According to PBEsol, Mo2W3N5 in P-6m2 (remark: without LO-TO splitting) has a highest phonon wavenumber at q = 0 (without LO–TO splitting) of 503 cm⁻¹.

According to WC, Na2KP in Pmmn, no. 59 (+1.5% biaxial strain in the (001) plane, other dimensions held) has a lowest Γ-point phonon frequency excluding acoustic modes (imaginary reported as negative) of 29.89 cm⁻¹.

At the MACE-MPA-0 (machine-learned potential) level, Cu4YLi in F-43m, no. 216 shows a lowest Γ-point phonon frequency excluding acoustic modes (imaginary reported as negative) of 103.2 cm⁻¹.

At the r²SCAN level, Zr4CO3 in P2/m shows a volume per atom of 12 Å³ per atom.